At the HSE06 + one-dimensional multiphonon theory level, interstitial C next to interstitial C in 4H-SiC (P63mc) (net spin 0 μB at charge +2 and 1 μB at charge +1) (remark: from an extrapolated curve; other routes probably dominate; such values missed their lab check badly, and real capture can be far faster) shows a direct multiphonon capture cross-section at 300 K (electron capture at charge +2) of 1.5e-22 cm², a direct multiphonon capture cross-section at 150 K (electron capture at charge +2) of 1.1e-22 cm², a direct multiphonon capture cross-section at 450 K (electron capture at charge +2) of 6.4e-22 cm², a direct multiphonon capture coefficient at 300 K (electron capture at charge +2) of 3e-15 cm³/s and an activation energy of the capture cross-section near 300 K (electron capture at charge +2) of 0.06 eV.

According to HISS + one-dimensional multiphonon theory with HSE06 coupling, substitutional molybdenum on the zinc site in zincite (ZnO) (net spin 1 μB at charge +3 and 2 μB at charge +2) (remark: other routes probably dominate; such values missed their lab check badly, and real capture can be far faster) has a direct multiphonon capture cross-section at 300 K (electron capture at charge +3) of 2.1e-17 cm².

At the HSE06 + one-dimensional multiphonon theory level, a carbon–lanthanum defect pair (C_O–La_Hf) in monoclinic HfO₂ (P2₁/c) (on the O site with 4 Hf neighbours at a mean 2.20 Å, net spin 1 μB at charge -2 and 0 μB at charge -3, in a metastable form at charge -3) (remark: the pair isn't bound at some charges; such values missed their lab check badly, and real capture can be far faster) shows a direct multiphonon capture cross-section at 300 K (electron capture at charge -2) of 5.7e-21 cm², a direct multiphonon capture cross-section at 150 K (electron capture at charge -2) of 1.3e-22 cm², a direct multiphonon capture cross-section at 450 K (electron capture at charge -2) of 5e-20 cm², a direct multiphonon capture coefficient at 300 K (electron capture at charge -2) of 5.3e-14 cm³/s and an activation energy of the capture cross-section near 300 K (electron capture at charge -2) of 0.14 eV.

At the DD-r2SCAN + one-dimensional multiphonon theory with HSE06 coupling level, substitutional palladium on the gallium site in CuAu-I ordered InGaAs₂ (net spin 0 μB at charge +1 and 1 μB at charge 0) (remark: such values missed their lab check badly, and real capture can be far faster) shows a direct multiphonon capture cross-section at 300 K (hole capture at charge 0) of 1.7e-14 cm².

At the DD-r2SCAN + one-dimensional multiphonon theory with HSE06 coupling level, an yttrium vacancy in C-type Y₂O₃ (on the Y site with 6 O neighbours at a mean 2.28 Å, net spin 3 μB at charge +2 and 2 μB at charge +1) (remark: the spin is unsure; the host also self-traps holes; from an extrapolated curve; such values missed their lab check badly, and real capture can be far faster) shows a direct multiphonon capture cross-section at 300 K (hole capture at charge +1) of 1.5e-18 cm².

According to r2SCAN + one-dimensional multiphonon theory with HSE06 coupling, Pt on Ti's site in tetragonal SrTiO3 (I4/mcm) (net spin 1 μB at charge +1 and 0 μB at charge 0) (remark: depends on the cell's size; may include a distortion of the host itself; from an extrapolated curve; such values missed their lab check badly, and real capture can be far faster) has a direct multiphonon capture cross-section at 300 K (hole capture at charge 0) of 7.2e-17 cm².

According to HISS + one-dimensional multiphonon theory with HSE06 coupling, a gallium–vacancy defect pair (Ga_Hf–V_O) in HfZrO₄ (Pc) (on the O site with 2 Hf + 1 Zr neighbours at a mean 2.11 Å, net spin 1 μB at charge -2 and 0 μB at charge -3) (remark: it has rearranged away from the named sites; such values missed their lab check badly, and real capture can be far faster) has a direct multiphonon capture cross-section at 300 K (electron capture at charge -2) of 1.5e-19 cm².

At the HSE06 + one-dimensional multiphonon theory level, substitutional gold on the zirconium site in monoclinic ZrO₂ (P2₁/c) (net spin 0 μB at charge -1 and 1 μB at charge -2) (remark: depends on where the coupling is taken; such values missed their lab check badly, and real capture can be far faster) shows a direct multiphonon capture cross-section at 300 K (electron capture at charge -1) of 7.2e-19 cm², a direct multiphonon capture cross-section at 150 K (electron capture at charge -1) of 1.4e-19 cm², a direct multiphonon capture cross-section at 450 K (electron capture at charge -1) of 1.8e-18 cm², a direct multiphonon capture coefficient at 300 K (electron capture at charge -1) of 4.8e-12 cm³/s and an activation energy of the capture cross-section near 300 K (electron capture at charge -1) of 0.06 eV.

At the r2SCAN + one-dimensional multiphonon theory with HSE06 coupling level, tantalum at an interstitial site in beta-Si₃N₄ (P6₃/m) (net spin 0 μB at charge -1 and 1 μB at charge -2, in a metastable form at charge -1) (remark: one charge is never the lowest (negative U); a lower electronic state was found; the same atoms are lower as another defect; other routes probably dominate; depends on where the coupling is taken; such values missed their lab check badly, and real capture can be far faster) shows a direct multiphonon capture cross-section at 300 K (electron capture at charge -1) of 3.4e-21 cm².

At the DD-r2SCAN + one-dimensional multiphonon theory with HSE06 coupling level, an oxygen-on-nitrogen antisite defect in sinoite (Si₂N₂O) (net spin 1 μB at charge 0 and 0 μB at charge -1, in a metastable form at charge -1) (remark: one charge is never the lowest (negative U); such values missed their lab check badly, and real capture can be far faster) shows a direct multiphonon capture cross-section at 300 K (electron capture at charge 0) of 1.3e-15 cm².

According to HISS + one-dimensional multiphonon theory with HSE06 coupling, substitutional nitrogen on the oxygen site in rhombohedral LaAlO₃ (R3̄c) (net spin 0 μB at charge +3 and 1 μB at charge +2, in a metastable form at charge +2) (remark: it has rearranged away from the named sites; one charge is never the lowest (negative U); from an extrapolated curve; near or past the s-wave limit, so it only shows fast capture; such values missed their lab check badly, and real capture can be far faster) has a direct multiphonon capture cross-section at 300 K (electron capture at charge +3) of 2.7e-13 cm².

According to r2SCAN + one-dimensional multiphonon theory with HSE06 coupling, vanadium (V, which isn't a vacancy) on Ti's site in rutile TiO2 (P42/mnm) (net spin 0 μB at charge +1 and 1 μB at charge 0) (remark: depends on the cell's size; the host also self-traps holes; other routes probably dominate; depends on where the coupling is taken; such values missed their lab check badly, and real capture can be far faster) has a direct multiphonon capture cross-section at 300 K (hole capture at charge 0) of 5.9e-17 cm².

According to r2SCAN + one-dimensional multiphonon theory with HSE06 coupling, Ti on Al's site next to interstitial H in wurtzite AlN (P63mc) (net spin 0 μB at charge +2 and 1 μB at charge +1, in a metastable form at charge +2) (remark: one charge is never the lowest (negative U); the pair isn't bound at some charges; such values missed their lab check badly, and real capture can be far faster) has a direct multiphonon capture cross-section at 300 K (hole capture at charge +1) of 4.5e-23 cm².

At the HSE06 + one-dimensional multiphonon theory level, an arsenic–arsenic defect pair (As_N–As_N) in wurtzite GaN (net spin 1 μB at charge +1 and 0 μB at charge 0) (remark: other routes probably dominate; such values missed their lab check badly, and real capture can be far faster) shows a direct multiphonon capture cross-section at 300 K (electron capture at charge +1) of 3.6e-23 cm², a direct multiphonon capture cross-section at 150 K (electron capture at charge +1) of 2.4e-24 cm², a direct multiphonon capture cross-section at 450 K (electron capture at charge +1) of 3.7e-22 cm², a direct multiphonon capture coefficient at 300 K (electron capture at charge +1) of 9.3e-16 cm³/s and an activation energy of the capture cross-section near 300 K (electron capture at charge +1) of 0.14 eV.

According to r2SCAN + one-dimensional multiphonon theory with HSE06 coupling, a germanium vacancy in rutile GeO₂ (P4₂/mnm) (net spin 2 μB at charge 0 and 1 μB at charge -1) (remark: the same atoms are lower as another defect; the spin is unsure; such values missed their lab check badly, and real capture can be far faster) has a direct multiphonon capture cross-section at 300 K (electron capture at charge 0) of 1.6e-19 cm².

At the r2SCAN + one-dimensional multiphonon theory with HSE06 coupling level, substitutional mercury on the magnesium site in MgO (Fm3̄m) (net spin 1 μB at charge +1 and 0 μB at charge 0) (remark: from an extrapolated curve; other routes probably dominate; such values missed their lab check badly, and real capture can be far faster) shows a direct multiphonon capture cross-section at 300 K (hole capture at charge 0) of 7.8e-19 cm².

According to HSE06 + one-dimensional multiphonon theory, substitutional beryllium on the aluminum site in sapphire (Al₂O₃) (net spin 3 μB at charge +2 and 2 μB at charge +1) (remark: the spin is unsure; such values missed their lab check badly, and real capture can be far faster) has a direct multiphonon capture cross-section at 300 K (hole capture at charge +1) of 2.6e-19 cm², a direct multiphonon capture cross-section at 150 K (hole capture at charge +1) of 1.7e-20 cm², a direct multiphonon capture cross-section at 450 K (hole capture at charge +1) of 1.3e-18 cm², a direct multiphonon capture coefficient at 300 K (hole capture at charge +1) of 2.1e-12 cm³/s and an activation energy of the capture cross-section near 300 K (hole capture at charge +1) of 0.10 eV.

At the HSE06 + one-dimensional multiphonon theory level, a germanium–nitrogen defect pair (Ge_Si–Nᵢ) in Si-I (net spin 0 μB at charge +1 and 1 μB at charge 0) (remark: from an extrapolated curve; depends on where the coupling is taken; such values missed their lab check badly, and real capture can be far faster) shows a direct multiphonon capture cross-section at 300 K (hole capture at charge 0) of 2.5e-19 cm², a direct multiphonon capture cross-section at 150 K (hole capture at charge 0) of 3.3e-20 cm², a direct multiphonon capture cross-section at 450 K (hole capture at charge 0) of 1e-18 cm², a direct multiphonon capture coefficient at 300 K (hole capture at charge 0) of 3.9e-12 cm³/s and an activation energy of the capture cross-section near 300 K (hole capture at charge 0) of 0.09 eV.

According to DD-r2SCAN + one-dimensional multiphonon theory with HSE06 coupling, substitutional silver on the zinc site in zinc-blende ZnS (net spin 1 μB at charge 0 and 0 μB at charge -1) (remark: from an extrapolated curve; other routes probably dominate; such values missed their lab check badly, and real capture can be far faster) has a direct multiphonon capture cross-section at 300 K (hole capture at charge -1) of 1.9e-17 cm².

At the r2SCAN + one-dimensional multiphonon theory with HSE06 coupling level, a carbon–hydrogen defect pair (C_O–Hᵢ) in beta-Ga₂O₃ (on the O site with 3 Ga neighbours at a mean 1.91 Å, net spin 1 μB at charge +2 and 0 μB at charge +1, in a metastable form at charge +1) (remark: it has rearranged away from the named sites; one charge is never the lowest (negative U); the host also self-traps holes; the repulsion is overstated; depends on where the coupling is taken; such values missed their lab check badly, and real capture can be far faster) shows a direct multiphonon capture cross-section at 300 K (hole capture at charge +1) of 1.7e-18 cm².

According to r2SCAN + one-dimensional multiphonon theory with HSE06 coupling, a nitrogen-on-boron antisite defect in zinc-blende BN (net spin 1 μB at charge -1 and 0 μB at charge -2, in a metastable form at charge -1) (remark: such values missed their lab check badly, and real capture can be far faster) has a direct multiphonon capture cross-section at 300 K (electron capture at charge -1) of 8.5e-19 cm².

At the HISS + one-dimensional multiphonon theory with HSE06 coupling level, a sulfur–hydrogen defect pair (S_O–Hᵢ) in alpha-quartz SiO₂ (net spin 0 μB at charge +1 and 1 μB at charge 0, in a metastable form at charge 0) (remark: a lower electronic state was found; one charge is never the lowest (negative U); one vibration describes it poorly; from an extrapolated curve; such values missed their lab check badly, and real capture can be far faster) shows a direct multiphonon capture cross-section at 300 K (electron capture at charge +1) of 8e-14 cm².

At the r2SCAN + one-dimensional multiphonon theory with HSE06 coupling level, substitutional tin on the lanthanum site in hexagonal La₂O₃ (P3̄m1) (net spin 1 μB at charge 0 and 0 μB at charge -1) (remark: one charge is never the lowest (negative U); the host also self-traps holes; from an extrapolated curve; other routes probably dominate; such values missed their lab check badly, and real capture can be far faster) shows a direct multiphonon capture cross-section at 300 K (hole capture at charge -1) of 7.9e-16 cm².

According to r2SCAN + one-dimensional multiphonon theory with HSE06 coupling, hydrogen at an interstitial site in cuprite Cu₂O (net spin 0 μB at charge +1 and 1 μB at charge 0, in a metastable form at charge +1) (remark: from an extrapolated curve; other routes probably dominate; such values missed their lab check badly, and real capture can be far faster) has a direct multiphonon capture cross-section at 300 K (electron capture at charge +1) of 8.7e-22 cm².

According to DD-r2SCAN + one-dimensional multiphonon theory with HSE06 coupling, a nitrogen–vacancy defect pair (N_As–V_As) in zinc-blende GaAs (F4̄3m) (net spin 1 μB at charge 0 and 0 μB at charge -1, in a metastable form at charge 0) (remark: one charge is never the lowest (negative U); one vibration describes it poorly; from an extrapolated curve; near or past the s-wave limit, so it only shows fast capture; such values missed their lab check badly, and real capture can be far faster) has a direct multiphonon capture cross-section at 300 K (hole capture at charge -1) of 3.5e-14 cm².

According to HISS + one-dimensional multiphonon theory with HSE06 coupling, hydrogen at an interstitial site in bixbyite Sc₂O₃ (net spin 1 μB at charge 0 and 0 μB at charge -1) (remark: one charge is never the lowest (negative U); from an extrapolated curve; other routes probably dominate; depends on where the coupling is taken; such values missed their lab check badly, and real capture can be far faster) has a direct multiphonon capture cross-section at 300 K (hole capture at charge -1) of 1.1e-16 cm².

At the HISS + one-dimensional multiphonon theory with HSE06 coupling level, a tellurium vacancy in zinc-blende ZnTe (net spin 0 μB at charge +2 and 1 μB at charge +1) (remark: one charge is never the lowest (negative U); one vibration describes it poorly; from an extrapolated curve; such values missed their lab check badly, and real capture can be far faster) shows a direct multiphonon capture cross-section at 300 K (hole capture at charge +1) of 4.9e-19 cm².

At the HSE06 + one-dimensional multiphonon theory level, substitutional molybdenum on the cadmium site in zinc-blende CdTe (F4̄3m) (net spin 3 μB at charge +1 and 4 μB at charge 0) (remark: from an extrapolated curve; other routes probably dominate; such values missed their lab check badly, and real capture can be far faster) shows a direct multiphonon capture cross-section at 300 K (electron capture at charge +1) of 1.1e-20 cm², a direct multiphonon capture cross-section at 150 K (electron capture at charge +1) of 1.2e-21 cm², a direct multiphonon capture cross-section at 450 K (electron capture at charge +1) of 2.1e-20 cm², a direct multiphonon capture coefficient at 300 K (electron capture at charge +1) of 4.1e-13 cm³/s and an activation energy of the capture cross-section near 300 K (electron capture at charge +1) of 0.06 eV.

According to DD-r2SCAN + one-dimensional multiphonon theory with HSE06 coupling, N on O's site next to Zn on Ga's site in InGaZnO4 (P2/m) (with its cations ordered, on the O site with 2 Ga + 2 Zn neighbours at a mean 1.99 Å, net spin 2 μB at charge 0 and 1 μB at charge -1, in a metastable form at charge -1) (remark: one charge is never the lowest (negative U); the pair isn't bound at some charges; from an extrapolated curve; other routes probably dominate; such values missed their lab check badly, and real capture can be far faster) has a direct multiphonon capture cross-section at 300 K (hole capture at charge -1) of 2.2e-17 cm².

At the HSE06 + one-dimensional multiphonon theory level, substitutional iron on the hafnium site in hafnon (HfSiO₄) (net spin 7 μB at charge +1 and 6 μB at charge 0, in a metastable form at charge 0) (remark: the carrier changes its orbital on the way; from an extrapolated curve; such values missed their lab check badly, and real capture can be far faster) shows a direct multiphonon capture cross-section at 300 K (hole capture at charge 0) of 1.6e-17 cm², a direct multiphonon capture cross-section at 150 K (hole capture at charge 0) of 1.4e-18 cm², a direct multiphonon capture cross-section at 450 K (hole capture at charge 0) of 4.8e-17 cm², a direct multiphonon capture coefficient at 300 K (hole capture at charge 0) of 1e-10 cm³/s and an activation energy of the capture cross-section near 300 K (hole capture at charge 0) of 0.08 eV.